DFT results

| Compound | Symmetry | Theory | Elastic constant C44 [GPa] | Poisson's ratio (Hill average) | Vickers hardness (empirical estimate) [GPa] | Longitudinal speed of sound in a polycrystal [km/s] | Transverse speed of sound in a polycrystal [km/s] | Elastic Debye temperature [K] |
|---|---|---|---|---|---|---|---|---|
| In₄PAsSb₂ | P3m1 | GGA-PBEsol | 18.57 | 0.307 | 3.309 | 3.791 | 1.999 | 212.7 |